Computed values

low-cristobalite SiO2 (101) facet carrying trimethylsilyloxy groups at 2.4/nm² and OH at 2.4/nm², Ni atom (in C10H10Ni; bonded to 8 C) of reacted NiCp2 (turned into C11H13Ni (with CH3 from the slab, on Si)), coverage 0.61 per nm² | HSE06 ΔSCF on r²SCAN+rVV10 geometries (remark: its lab check passed, but had no case like this; one of several forms of this termination; its calibration, in a metal, may not carry over; other products may be lower; less sure for a transition metal in a compound) | BE(Ni 2p3/2) relative to E_vac of the surface prior to adsorption (single-line experimental calibration) 858.96 eV
β-Si3N4(0001) with 6.0 NH2 and 6.0 NH per nm², Ni atom (in C3NiO3; bonded to 3 C, and to N of the surface) of the adsorbed product of the step Ni(CO)4 → Ni(CO)3* + CO, coverage 0.67 per nm² | PBEsol ΔSCF on r²SCAN+rVV10 geometries (remark: its lab check passed, but had no case like this; its calibration, in a metal, may not carry over; the product may have lower forms; less sure for a transition metal in a compound) | BE(Ni 2p3/2) relative to E_vac of the surface prior to adsorption (single-line experimental calibration) 858.68 eV
clean NiSi(010) (Pnma setting, b the shortest axis), surface Ni atom (bonded to 4 Si, and to 2 C of the adsorbate; 0.2 Å above the adsorbate-free surface's top heavy atom) beside reacted Pt(MeCp)Me3 (split into C2H6Pt (on Ni and Si), C6H7 (on Ni and Si) and CH3 (on Si)), coverage 0.89 per nm² | PBEsol ΔSCF on r²SCAN+rVV10 geometries (remark: its lab check passed, but had no case like this; the thin slab distorts; the surface is metastable, as it has a lower form; its calibration, in a metal, may not carry over; other products may be lower) | binding energy of the Ni 2p3/2 photoemission line (zero at the Fermi level, calibrated using one measured line) 852.96 eV
bare Ni(111) surface, surface Ni atom (bonded to 9 Ni, and to Mo of the adsorbate; 0.2 Å below the adsorbate-free surface's top heavy atom) beside the adsorbed product of the step MoCl5 → MoCl4* + Cl*, coverage 1.20 per nm² | r²SCAN ΔSCF on r²SCAN+rVV10 geometries (remark: its lab check passed, but had no case like this; its calibration, in a metal, may not carry over; the product may have lower forms; about the mean of a spin-split line) | binding energy of the Ni 2p3/2 photoemission line (zero at the Fermi level, calibrated using one measured line) 852.43 eV